DFT results

Sb substituting for Se in PbCdSeTe (space group R3m) (1 in 7) was studied in DFT (PBE) (remark: doubtful: it includes the strain energy of another functional's geometry), where its substitution energy equals 1.52 eV.